Q: What does r2SCAN + T-matrix give for Nb on In's site in ZnInGaO4 in R3m (ordered model, charge +2) (remark: not checked against measurements; the defect's scattering is probably a little low; a weak resonance can come from the cell's size; the change in the bonds probably reaches beyond the atoms calculated; the real, disordered material conducts heat much less well)?
A: The frequency of resonant phonon scattering is 2.0 THz.

Task: estimate the HSE06 (partly with r2SCAN force constants) + T-matrix result for a Fe-for-Si substitution in 4H-SiC (4H structure, h site of the Si sublattice, charge-neutral defect) (remark: not checked against measurements; from a small supercell, whose images affect the defect strongly).
Answer: frequency of resonant phonon scattering 6.9 THz

Q: What does r2SCAN + T-matrix give for a P-for-O substitution in α-Ga<sub>2</sub>O<sub>3</sub> (in the q = -1 charge state) (remark: not checked against measurements; the defect's scattering is probably a little low; a weak resonance can come from the cell's size)?
A: The frequency of resonant phonon scattering is 2.4 THz.

Task: estimate the r2SCAN + T-matrix result for F at an interstitial site in α-Al<sub>2</sub>O<sub>3</sub> in R-3c (in the q = -1 charge state) (remark: not checked against measurements; the defect's scattering is probably a little low; a weak resonance can come from the cell's size).
Answer: frequency of resonant phonon scattering 5.4 THz